DFT results

MoVNb2O6 (R3, rhombohedral); PBE (remark: doubtful: it includes the strain energy of another functional's geometry); enthalpy of mixing ΔH_mix from the R3 end members V3MoO6 and Nb3MoO6 -26.34 meV atom⁻¹